First-principles data

Co2GaGe (#225), +3% (001) biaxial strain by HSE06 -> net moment 0.47 μB per atom
Ta2NbSi (#40), +1% (010) biaxial strain by r2SCAN+rVV10 -> volume 16.6 Å³ per atom
TlPbBr3 (#161) by r2SCAN -> static permittivity 21.5
Al5P2AsN2 (#119), at 1.5 gigapascals by DD-PBE0 -> calculated band gap 1.91 eV
Ti2AuAgAl2 (#187) by EAM (force field) -> elastic constant C44 12.05 GPa, Poisson's ratio (Hill average) 0.384, longitudinal speed of sound in a polycrystal 4.254 km/s, transverse speed of sound in a polycrystal 1.846 km/s, elastic Debye temperature 237.1 K
Pd9Ag2Au (#164) by EAM (force field) -> volume 15.2 Å³ per atom
Hg4SSe3 (#115) by PET-MAD-S 1.6 (machine-learned potential) -> shear modulus (Hill average) 12.43 GPa, Young's modulus (Hill average) 34.31 GPa, elastic constant C11 69.00 GPa, elastic constant C12 30.17 GPa, elastic constant C13 43.98 GPa, elastic constant C33 55.49 GPa
In3GaAs4 (#38) by r2SCAN -> volume 27.0 Å³ per atom
Ti3Nb3Ir2 (R32) by MACE-MPA-0 (machine-learned potential) -> bulk modulus 184 GPa
CuAgBr2Cl2 (#5) by r2SCAN+D3(BJ) (remark: not the ground state; doubtful) -> energy of formation -0.59 eV per atom
InGaAl2P4 (#8), -4.5% biaxial strain in (001), no Poisson relaxation by r2SCAN+D3(BJ) -> mean electronic relative permittivity 8.201, long-wavelength refractive index (mean over directions) 2.864
MgZn7S6Se2 (P3m1) by PBEsol -> volume 20.4 Å³ per atom
CaZn5S4Se2 (#156) by MACE-MPA-0+D3(BJ) (machine-learned potential) -> energy of formation -0.92 eV per atom
YLu3Sb2Te2 (Cm) by r2SCAN+SOC -> energy of formation -1.35 eV per atom
Ba3Au2Cd2As4 (#164) by r2SCAN -> density 7.269 g/cm³, mean distance to the nearest neighbour 2.885 Å, lattice constant a 4.563 Å, lattice constant c 16.85 Å, mean distance from the Cd site to its 4 nearest neighbours 2.774 Å
Ti2Sn (#139), fixed Hf2Sn cell by PET-OMat-S (machine-learned potential) (remark: without LO-TO splitting) -> top optical phonon 188 cm⁻¹